First-principles data

monoclinic HfO2 (P21/c), Lu on Hf's site next to W on Hf's site, charge -1, spin 1, about C1 symmetry, nucleus: Hf with 7 O at 2.04 to 2.24 Å, 3.41 Å from the atom with the most spin | HSE06 (remark: hardly checked against measurements for such a metal; the isotropic part lacks core polarization) | principal ¹⁷⁷Hf hyperfine value (smallest in size) 7.85 MHz | principal ¹⁷⁷Hf hyperfine value (middle in size) 8.31 MHz | principal ¹⁷⁷Hf hyperfine value (largest in size) 8.87 MHz